DFT results

Task: estimate the SevenNet-l3i5 (machine-learned potential) result for TiSn3S4Se4 (C2/m) (+2% biaxial strain in the (010) plane).
Answer: ΔE vs. the undeformed cell 3.520 meV atom⁻¹ and mean biaxial stress (tension positive) 1.083 GPa

Q: What does PET-OMat-S (machine-learned potential) give for HfGe4SiN8 (C2/m, no. 12)?
A: The K0 is 202 GPa.